Q: What does hybrid DFT (HSE06) give for silicon replacing hafnium paired with an interstitial hydrogen atom in m-hafnium dioxide (charge 0, spin 1/2, about C1 symmetry, nucleus: O with 1 Si at 1.67 Å and 2 Hf at 2.13 to 2.18 Å, 1.67 Å from the atom with the most spin) (remark: this charge is never the stable one)?
A: The smallest-magnitude principal value of the ¹⁷O hyperfine tensor is -43.3 MHz, the principal component of A(¹⁷O) with the second-largest magnitude is -44.1 MHz, the oxygen-17 hyperfine interaction tensor eigenvalue farthest from zero is -82.7 MHz and the core spin-polarisation contribution to A<sub>iso</sub>(¹⁷O) is 9.81 MHz.

Task: estimate the PBEsol on r2SCAN+rVV10 geometries result for Mg_Al substitutional defect at the 180° DW on (21-30) in wz-AlN (charge state -1, one defect per 82 Å² of an IDB* kinked every 2½ cells, wall step displacing the kinks, +2% biaxial strain perpendicular to the polarization) (remark: not checked against measurements).
Answer: energy barrier for moving the defect-free domain wall over the same wall area 0.752 eV

Q: What does r2SCAN-D4/SMD//B3LYP-D4 give for water-induced Si–H bond rupture in Si(GeH<sub>3</sub>)(SiH<sub>3</sub>)<sub>2</sub>–H, a cluster model for SiGe, in aqueous solution (+3 explicit H2O, pure H2O, associative) (remark: this method missed its lab check)?
A: The ΔG of the reactant complex vs. separated reactants (25 °C) is 23.2 kJ mol⁻¹, the Gibbs free energy of the intermediate (adduct) relative to the separated reactants at 25 °C is 106.0 kJ mol⁻¹, the relative Gibbs free energy of transition state 2 at 25 °C (Si–H bond cleavage plus 2 H transfers, separated reactants = 0) is 118.5 kJ mol⁻¹ and the Gibbs free energy of the product complex relative to the separated reactants at 25 °C is -26.3 kJ mol⁻¹.

Task: estimate the r2SCAN+rVV10 result for one Rh atom on free-standing monolayer h-BN with a four-atom hole (one N and its three neighbours) whose 6 rim atoms are replaced by O (at the transition state for passing through).
Answer: distance of the atom from the monolayer mid-plane 0.30 Å, Bader charge on the Rh atom 0.12 e, Hirshfeld magnetic moment of Rh 1.04 μB, total spin moment M<sub>tot</sub> 1 μB, r<sub>min</sub>(Rh–O) 2.25 Å and r<sub>min</sub>(Rh–B) 2.61 Å

Task: estimate the optB88-vdW//rev-vdW-DF2 result for the reaction CH3C(CH2)N* → CH3C(CH)N* + H* on Co(0001) (remark: not checked against measurements).
Answer: Δ<sub>r</sub>E for separately adsorbed species 0.02 eV

Q: What does DFT (r2SCAN) give for the C_Si–H complex near the Si(001)/SiO<sub>2</sub> interface (Si side of interface 1, d = 3.8 Å) (remark: one site in one model; shallow levels aren't counted)?
A: The most stable charge state over the full Si bandgap is 0.00 e.

Task: estimate the r2SCAN+rVV10 result for one Sb atom on free-standing monolayer 1T-PtS2 with two S vacancies, one in each face and as close as they can be (remark: not checked against measurements; the empty opening is metastable; leaving the opening costs more).
Answer: through-sheet diffusion barrier from where the atom lands 1.74 eV

Q: What does r2SCAN-D4//ωB97X-D3(BJ) give for gaseous Pt(cod) (name: (1,5-cyclooctadiene)platinum) (remark: not checked against measurements)?
A: The vertical IE is 7.47 eV, the adiabatic IP is 5.85 eV, the EA_v is 0.73 eV, the adiabatic electron affinity E<sub>ea</sub> is 0.79 eV and the anion vertical detachment energy is 0.79 eV.

Q: What does LAK give for NaHg (Cmcm) (r²SCAN meta-GGA geometry, axes labelled b, a, c from longest to shortest)?
A: The average Fermi velocity is 8.93 ×10⁵ m/s.

Q: What does r2SCAN with spin–orbit coupling give for ZrIrSi (Pnma) (geometry optimized at the r²SCAN level, axis convention b < a < c)?
A: The resistivity–mean free path product for transport along a, constant-λ approximation is 27.6 ×10⁻¹⁶ Ω m², the b-axis ρ₀λ figure of merit in the constant-mean-free-path approximation is 18.1 ×10⁻¹⁶ Ω m², the resistivity–mean free path product for transport along c, constant-λ approximation is 16.6 ×10⁻¹⁶ Ω m² and the product of bulk resistivity and electron mean free path ρ<sub>0λ</sub> (constant λ, conductivity averaged over directions) is 19.8 ×10⁻¹⁶ Ω m².

Task: estimate the PBEsol on r2SCAN+rVV10 geometries result for an MFM capacitor at 0 V (ferroelectric: tetragonal P4mm BaTiO<sub>3</sub> (001), both electrodes: Pt (001)) (17 cation planes thick, ending in TiO2, fcc Pt strained to fit the film, abrupt single-domain model) (remark: the same calculation in HSE06 missed its lab check; carriers spilled into the film in r2SCAN+rVV10, so barriers and fields reflect a pinned band edge, not the interface).
Answer: electron SBH at the interface on the tail side of the polarization vector 0.23 eV, electron barrier height for polarization directed toward the interface -0.30 eV, φ<sub>Bp</sub> at the interface where P points from the electrode into the film 1.58 eV and hole barrier height for polarization directed toward the interface 2.10 eV

Q: What does DFT (r2SCAN) give for an O atom (bonded to 1 In and 3 Zn; 3.11 Å from the defect) at interstitial H (charge -1; as a hydroxyl; nearest metals Zn at 2.5 Å, Ga at 2.6 Å, Ga at 2.6 Å, Zn at 2.7 Å and In at 3.0 Å) in a-InGaZnO<sub>4</sub> (remark: not checked against measurements; a learned potential made the glass; it may ionize in a larger cell; metals trap two of the electrons, and in HSE06 such forms are almost never as stable as charge +1; includes a lasting rearrangement of the glass; without the cell's charged background, about 0.2 eV higher per unit of positive charge; with the core hole its sign may differ)?
A: The O 1s binding energy shift without final-state effects, relative to the O average in the defect-free film is -0.26 eV and the defect-induced initial-state shift in the O 1s binding energy of the same atom is -0.34 eV.

Q: What does r2SCAN ΔSCF on HSE06 geometries give for an Al atom (bonded to 5 O at 1.80 to 1.91 Å; 5.3 Å into the amorphous Al2O3 from the interface) in a stack of all-amorphous Al<sub>2</sub>O<sub>3</sub>-on-Si<sub>3</sub>N<sub>4</sub> stack (remark: atoms' shifts narrowly missed their lab check; one small model of the interface; the frozen core made Al's shifts 12% off in test molecules)?
A: The ΔE<sub>B</sub>(Al 2p) referenced to the average line position inside the a-Al<sub>2</sub>O<sub>3</sub> layer is -0.13 eV.

Q: What does LAK on r2SCAN geometries give for an O atom (bonded to 2 In and 2 Zn at 1.97 to 2.30 Å) in amorphous In-Zn oxide (In:Zn = 1:1) (defect-free, quenched sample 4) (remark: such values missed their lab check; a learned potential made the glass)?
A: The nuclear quadrupole coupling constant C_Q of ¹⁷O is 1.95 MHz.

Q: What does hybrid DFT (HSE06) give for interstitial oxygen in alpha-quartz silicon dioxide (charge -1, spin 1/2, about C1 symmetry, nucleus: Si with 5 O at 1.65 to 1.82 Å, 1.82 Å from the atom with the most spin) (remark: the isotropic part lacks core polarization)?
A: The Fermi-contact hyperfine coupling a for silicon-29 is 54.3 MHz and the axial spin-dipolar term b of the ²⁹Si A-tensor (A∥ = a<sub>iso</sub> + 2b) is -2.04 MHz.

Task: estimate the DFT (PBEsol) result for nickel replacing titanium in osbornite (titanium mononitride) (remark: not checked against measurements).
Answer: ΔE^f (hydrostatic, ΔV/V<sub>0</sub> = -1.5%) 19 meV, ΔE^f (hydrostatic, ΔV/V<sub>0</sub> = +1.5%) -24 meV, E<sub>f</sub>(ε) − E<sub>f</sub>(0) for biaxial strain ε = -2% in the (001) plane -48 meV, strain-induced shift in formation energy, uniaxial stress along [100], ε = -1% -4 meV and strain-induced shift in formation energy, uniaxial stress along [100], ε = +1% -21 meV

Q: What does r2SCAN+rVV10 give for the etch step (*Si)SiF3 + HCl(g) → *SiH + SiClF3(g) (HCl breaking the last Si-Si back bond; once the site has reacted with 2 HF) on (2×1)-reconstructed Si(100) carrying one H on every dimer atom (periodic surface cell, 1.18 nm² in area) (remark: this method missed its lab check on barriers; a lower path may exist; other bonds change too)?
A: The activation energy E<sub>a</sub>, referenced to the adsorbed state is 1.76 eV, the energy of the TS referenced to the separated reactants is 1.57 eV and the E<sub>a</sub>,rev (from the adsorbed products) is 1.93 eV.

Task: estimate the ωB97X-D3(BJ) result for gaseous OsBr4⁻ (quartet, anion of: osmium tetrabromide).
Answer: center–ligand internuclear distance R(Os–Br) 2.426 Å, smallest angle between two Os–Br bonds at the same Os atom 90 deg and maximum Br–Os–Br valence angle 180 deg

Task: estimate the r2SCAN+rVV10 result for w-GaN:Y with Y at 8.33% of cation sites ((0001) thin film, +3% epitaxial strain, one Ga<sub>44</sub>Y<sub>4</sub>N<sub>48</sub> SQS supercell, lowest unconstrained path found for ferroelectric switching of 48 f.u.).
Answer: volume per cation at the transition state 24.75 Å3, c/a at the transition state 1.550 and calculated energy band gap (at the transition state) 1.77 eV

Task: estimate the r2SCAN+rVV10//rev-vdW-DF2 result for the loss of one H atom from adsorbed CH<sub>2</sub>CHO to the Mo(321) surface, leaving CHCHO* and H* (remark: the same calculation in rev-vdW-DF2 missed its lab check).
Answer: activation energy (E<sub>a</sub>) relative to the adsorbed reactant state 0.52 eV

Q: What does ωB97M-V//ωB97X-D3(BJ) give for gaseous MoBr2(CO)4⁻ (anion of: dibromotetracarbonylmolybdenum)?
A: The 2S+1 (ground state) is 2.

Q: What does ωB97M-V/SMD//B3LYP-D4 with 12 explicit outer waters give for the ligand-exchange equilibrium [MoO<sub>2</sub>(OH)<sub>2</sub>(H<sub>2</sub>O)] + C<sub>2</sub>H<sub>4</sub>O<sub>3</sub> ⇌ [MoO<sub>2</sub>(C<sub>2</sub>H<sub>3</sub>O<sub>3</sub>)(OH)(H<sub>2</sub>O)] + H<sub>2</sub>O in water (ligand, in any protonation state: glycolate) (remark: not checked against measurements, and ωB97M-V/SMD's mean absolute error on binding constants is 1.8 log units)?
A: The base-10 logarithm of the equilibrium constant at 25 °C is 6.8 and the ΔG°_rxn(25 °C) is -39.0 kJ mol⁻¹.

Task: estimate the r2SCAN+rVV10 on r2SCAN geometries result for a single Sn impurity in carbon-doped silicon oxide (SiCOH) with 25% CH<sub>2</sub> bridging (net charge +2, Fermi energy at midgap, cell average over ground-state sites) (remark: not checked against measurements; the glass is a bond-switching model).
Answer: solution energy with respect to elemental bulk Sn 3.89 eV and dissolution energy with respect to a free Sn atom 0.51 eV

Q: What does ωB97M-V without VV10//ωB97X-D3(BJ) give for gaseous Se(NHMe)2 (name: bis(methylamido)selenium)?
A: The μ is 2.37 D.